Simulation summary

Calculations on the reaction O-Ti(OMe)3* + H2O → O-Ti(OH)(OMe)2* + MeOH (co-reactant's ligand exchange; following O-H* + Ti(OMe)4 → O-Ti(OMe)3* + MeOH; the grafted Ti is bonded to one O and one OH of the surface) on α-cristobalite SiO2(101) with 4.9 single silanols per nm² (1.63 nm² cell) with transition-state theory on HSE06-D3(BJ)//r2SCAN+rVV10 with a ωB97M-V cluster correction (remark: r2SCAN+rVV10 missed its lab check on barriers; the products lie above the transition state) yield a lg(r/s⁻¹) per vacant site for reaction from the gas phase at 200 °C and 1 Torr of 4.4, a lg(r/s⁻¹) per vacant site for reaction from the gas phase at 300 °C and 1 Torr of 3.9, a lg(r/s⁻¹) per vacant site for reaction from the gas phase at 400 °C and 1 Torr of 3.5, a log10(k/s⁻¹) from the adsorbed state at 100 °C of 7.1, a log10(k/s⁻¹) from the adsorbed state at 200 °C of 8.1 and a log10(k/s⁻¹) from the adsorbed state at 300 °C of 8.8.